DFT results

compound & symmetry & system & functional & remark & result & observed \\
\hline
La$_{2}$RuSiAs & P4/nmm, No. 129 & - & r²SCAN & - & ΔH$_{f}$ -1.22 eV atom⁻¹ & - \\
Mg$_{2}$Au$_{3}$TaO$_{6}$ & C2/m, No. 12 & - & r²SCAN & - & volume per atom 12.9 Å³/atom & - \\
TlCaF$_{3}$ & R3c, No. 161 & - & r²SCAN & - & ΔH$_{f}$ -3.27 eV atom⁻¹ & - \\
GdCu$_{4}$Al$_{8}$ & I4/mmm, No. 139 & - & r²SCAN & - & volume per atom 15.0 Å³/atom & - \\
NiRhAs & P4/nmm & (111) surface & RPBE & - & H adsorption energy (RPBE) -0.55 eV; E$_{ads}$ of CH$_{3}$ (RPBE) 0.88 eV; RPBE ΔΔE_ads (H − CH$_{3}$) -1.43 eV & - \\
Ge in strained Al$_{18}$Ga$_{30}$N$_{48}$ (ε = +2%) & - & - & VASP (PBEsol, Makov-Payne) & - & depth of the thermodynamic transition level ε(+/−) -0.835 eV; energy for optical ionization -0.0750 eV & - \\
LaCuC & P42/mmc & compare: mixture & LDA & - & LDA equilibrium volume 17.03 Å³/atom; formation energy in the local density approximation -0.024 eV atom⁻¹ & - \\
LaRh3B & Pm-3m & - & r²SCAN & - & ΔH$_{f}$ -0.73 eV atom⁻¹ & - \\
CsYZnSe$_{3}$ & Cmcm, No. 63 & treated as non-magnetic & r2SCAN+rVV10 & - & calculated band-gap energy 2.55 eV & CsYZnSe3 (orthorhombic, Cmcm): optical gap = 2.41 eV ((010) face) \\
InSbO$_{4}$ & P2$_{1}$2$_{1}$2, No. 18 & - & optB86b-vdW & - & total magnetic moment per atom 0.00 μB/atom & - \\
PaIr$_{3}$ & Pm-3m, No. 221 & (111) surface plane & GGA-PBE & - & γ$_{surf}$ 2.13 J/m2 & - \\
CaMg2Cl6 & P-31m & (0001) surface & r2SCAN+rVV10 & - & E$_{vac}$ − E$_{VBM}$ 8.41 eV & - \\
BaMgH4 & Cmcm & - & rev-vdW-DF2 & - & total magnetic moment per atom 0.00 μB/atom & - \\
CdTe doped to 10^16.75 cm⁻³ with lithium and grown at 1000 °C with the anion chemical potential a fraction 0.8 of the way from the anion-poor to the anion-rich limit & - & - & HSE (33% exchange) defect energies with mass action & - & log₁₀ of the hole density in cm⁻³ 17.51; log10 of the solubility limit in cm⁻³ 21.22; solute supersaturation Δμ -1.19 eV & - \\
LaRuGa & P4/nmm & (001) surface & RPBE & on (001), nearest to Ga & RPBE energy of N$_{2}$ fragments coadsorbed on neighboring sites 0.63 eV & - \\
orthorhombic Au$_{3}$Pd$_{2}$Sm & C222$_{1}$ & - & r²SCAN & - & ρ$_{calc}$ 14.12 g/cc; E$_{hull}$ (compound itself excluded from the hull) -63 meV atom⁻¹; DOS at the Fermi level 0.20 per eV per atom & - \\